DFT results

r2SCAN meta-GGA run on Ti2Ta2Pt4Al5Cu3 (Fmm2) (remark: doubtful: the cell and its end members may not have kept one structure) finished: mixing energy relative to TiTaPt2Al4 and TiTaPt2Cu4 in the Pmm2 structure = -16.85 meV atom⁻¹